At the r²SCAN+rVV10 level, AlSe (R3m) shows an E_above_hull of 11 meV atom⁻¹, a cohesive energy of 4.04 eV per atom and a density of 3.52 g/cc.